When Mg₄La₄Li₃CdIn₄ (space group P4̄3m) is calculated with PET-OMat-S (machine-learned potential), the energy of formation is -0.34 eV/atom. We ran WC on V2TaC2 (space group C2/c) (remark: doubtful: it includes the strain energy of another functional's geometry) and found that its energy of formation is -0.60 eV/atom. When Ba₃PtPd₈ (space group R3̄m) is calculated with AM05 (remark: doubtful: it includes the strain energy of another functional's geometry), the energy of formation is -0.46 eV/atom. When Cu₃NbTe₄ (space group I4̄2m) is calculated with SCAN (remark: doubtful: it includes the strain energy of another functional's geometry), the energy of formation is -0.10 eV/atom. When CsCuSe (space group P6₃/mmc) is calculated with RPA@r2SCAN (remark: doubtful: it includes the strain energy of another functional's geometry), the energy of formation is -0.86 eV/atom. We ran DFT-PBEsol on Ca₃SO₆ (space group R3̄) and found that its energy of formation is -2.33 eV/atom. We ran r2SCAN+D3(BJ)+SOC on C₂₈H₁₀F₈Se₄ (space group P2₁/c) and found that its energy of formation is -0.24 eV/atom. We ran DFT-r2SCAN on Sr₄CrFeO₆ (space group C2/m) and found that its energy of formation is -2.61 eV/atom. When PdO₂F₅ (space group P1) is calculated with DFT (LDA) (remark: doubtful: it includes the strain energy of another functional's geometry), the energy of formation is -1.04 eV/atom. When Ir6CdAl5 (space group Cmmm) is calculated with MS-B86bl (remark: doubtful: it includes the strain energy of another functional's geometry), the energy of formation is -0.75 eV/atom. When Mg₅STe₄ (space group Imm2) is calculated with PET-OMat-S+D3(BJ) (machine-learned potential), the energy of formation is -0.93 eV/atom. When FeCoSn₄ (space group I422) is calculated with DFT-PBEsol, the energy of formation is -0.09 eV/atom. When BaHg2 (space group Imma) is calculated with DFT-PBEsol, the energy of formation is -0.58 eV/atom. We ran AM05 on BaSe2S (space group P-421m) (remark: doubtful: it includes the strain energy of another functional's geometry) and found that its energy of formation is -1.01 eV/atom. When NiRhAl₄ (space group Cmmm) is calculated with DFT-r2SCAN, the energy of formation is -0.64 eV/atom. We ran DFT-r2SCAN on Ge₃C₄ (space group C2/m) and found that its energy of formation is 0.56 eV/atom.